According to r²SCAN, In2Al2N3As (space group Cmm2) (at 1.5 GPa) has a lowest optical phonon at the zone centre (negative if imaginary) of 90.97 cm⁻¹.
According to r²SCAN, MgIn₂GeN₄ (space group #121) has a lowest optical phonon at the zone centre (negative if imaginary) of 142.8 cm⁻¹.
At the SevenNet-l3i5 (machine-learned potential) level, TaAl₂ (space group #191) (constrained to the ZrAl₂ lattice) shows a lowest optical phonon at the zone centre (negative if imaginary) of 66.95 cm⁻¹.
At the HSE level, ZrInSn2 (space group P4/mmm) shows a lowest optical phonon at the zone centre (negative if imaginary) of 51.67 cm⁻¹.
According to GGA-PBEsol, Ca3PbS4 (space group P4/mmm) has a lowest optical phonon at the zone centre (negative if imaginary) of 52.35 cm⁻¹.
According to r²SCAN, Hg₃NI₃ (space group #6) has a lowest optical phonon at the zone centre (negative if imaginary) of 15.03 cm⁻¹.
According to HSE12, SrPd₇ (space group #225) has a lowest optical phonon at the zone centre (negative if imaginary) of 82.06 cm⁻¹.
According to PET-OMat-S (machine-learned potential), ordered BaGa₀.₅Al₀.₅ (space group #160) ((0001) in-plane biaxial strain of +4.5%) has a lowest optical phonon at the zone centre (negative if imaginary) of 27.50 cm⁻¹.
According to HSE, CuGePS (space group #160) (under +3.38% shear between [11̄00] and [112̄0]) has a lowest optical phonon at the zone centre (negative if imaginary) of 76.13 cm⁻¹.
According to r²SCAN, Y₅B (space group #166) has a lowest optical phonon at the zone centre (negative if imaginary) of 29.82 cm⁻¹.
According to MACE-MPA-0 (machine-learned potential), CuAgZnSiSTe3 (space group P1) (+0.8% biaxial strain in the (001) plane) has a lowest optical phonon at the zone centre (negative if imaginary) of 44.38 cm⁻¹.
According to GGA-PBEsol, SrCAs₂ (space group #166) has a lowest optical phonon at the zone centre (negative if imaginary) of 72.23 cm⁻¹.
At the r²SCAN level, SrPtGe₃ (space group #107) (+3.6% strain along [001], no Poisson relaxation) shows a lowest optical phonon at the zone centre (negative if imaginary) of 88.38 cm⁻¹.
At the PET-OMAD-S (machine-learned potential) level, ZrPtSn (space group F-43m) shows a lowest optical phonon at the zone centre (negative if imaginary) of 164.8 cm⁻¹.
According to GGA-PBEsol, KHI2 (space group I4/mcm) (+3% biaxial strain in the (001) plane) has a lowest optical phonon at the zone centre (negative if imaginary) of 26.80 cm⁻¹, a mean electronic relative permittivity of 3.557, a long-wavelength refractive index (mean over directions) of 1.886 and a birefringence (extraordinary less ordinary index) of -0.281.
According to r²SCAN, ScNbO4 (space group C2/m) (+1.6% biaxial strain in the (001) plane) has a lowest optical phonon at the zone centre (negative if imaginary) of 34.73 cm⁻¹.
According to r²SCAN, In₂GaAl₃N₆ (space group #156) has a lowest optical phonon at the zone centre (negative if imaginary) of 60.16 cm⁻¹, a mean lattice thermal conductivity at 300 K of 69.91 W/(m K), a lattice thermal conductivity across the c axis at 300 K of 91.52 W/(m K) and a mean lattice thermal conductivity at 300 K with a single isotope of each element of 72.61 W/(m K).
At the MACE-MPA-0 (machine-learned potential) level, AlInO2 (space group I4mm) shows a lowest optical phonon at the zone centre (negative if imaginary) of 180.8 cm⁻¹.
According to HSE, Cd₅Hg₂S₆Se (space group #44) (ε_[100] = -1%, uniaxial) has a lowest optical phonon at the zone centre (negative if imaginary) of 23.40 cm⁻¹.
At the GFN1-xTB (tight binding) level, AlB₃As₄ (space group #160) (under 20 GPa pressure) shows a lowest optical phonon at the zone centre (negative if imaginary) of -70.35 cm⁻¹.
According to HSE, MgZn₅S₄Te₂ (space group #8) has a lowest optical phonon at the zone centre (negative if imaginary) of 46.60 cm⁻¹.
According to rVV10, HfMoSe₂Te₂ (space group #187) (constrained to the TiMoSe₂Te₂ lattice) has a lowest optical phonon at the zone centre (negative if imaginary) of 22.13 cm⁻¹.
According to SevenNet-l3i5 (machine-learned potential), Cd₄Zn₃S₆Se (space group #160) ((0001) in-plane biaxial strain of +1%) has a lowest optical phonon at the zone centre (negative if imaginary) of 23.16 cm⁻¹.
According to GGA-PBEsol, MgAg2GeSe4 (space group I-4) (+1.6% uniaxial strain along [100]) has a lowest optical phonon at the zone centre (negative if imaginary) of 18.03 cm⁻¹.
At the r²SCAN level, CsInCl₂ (space group #166) shows a lowest optical phonon at the zone centre (negative if imaginary) of 15.52 cm⁻¹, a mean electronic relative permittivity of 3.188, a long-wavelength refractive index (mean over directions) of 1.786 and a birefringence (extraordinary less ordinary index) of -0.069.
At the HSE level, NiCu₃Mg₂ (space group #164) (constrained to the NiCu₃Al₂ lattice) shows a lowest optical phonon at the zone centre (negative if imaginary) of 56.70 cm⁻¹.
According to WC, MgLaAlPb₂ (space group #156) has a lowest optical phonon at the zone centre (negative if imaginary) of 54.06 cm⁻¹.
At the GFN1-xTB (tight binding) level, ordered Ga₀.₇₅Al₀.₂₅As₀.₇₅Sb₀.₂₅ (space group #38) shows a lowest optical phonon at the zone centre (negative if imaginary) of 23.42 cm⁻¹.
At the HSE level, NaIr₂ (space group #227) shows a lowest optical phonon at the zone centre (negative if imaginary) of -75.62 cm⁻¹.
At the PET-OMat-S (machine-learned potential) level, Sc3Co (space group P63/mmc) (on the lattice of Sc3Sn) shows a lowest optical phonon at the zone centre (negative if imaginary) of -125.5 cm⁻¹.
At the r2SCAN+D3(BJ) level, gamma-H₄NBr (space group #129) shows a lowest optical phonon at the zone centre (negative if imaginary) of 73.53 cm⁻¹.
At the r²SCAN level, NiAs-type NbS (space group P63/mmc) (+3% biaxial strain in the (10-10) plane) shows a lowest optical phonon at the zone centre (negative if imaginary) of 114.9 cm⁻¹.